In2Al2NP3 [Pmm2], ε_[010] = +3%, uniaxial | r2SCAN | calculated smallest direct gap: 0.542 eV
CaZrP2O8 [P-3m1] | r²SCANh+SOC | calculated smallest direct gap: 5.089 eV
Al5As3Sb2 [Imm2], +3% biaxial strain in the (001) plane | r²SCAN0 | calculated smallest direct gap: 2.326 eV
HgP2 (mercury phosphide) [Pna21], ε_[001] = +1.5%, uniaxial | HSE06 | calculated smallest direct gap: 2.058 eV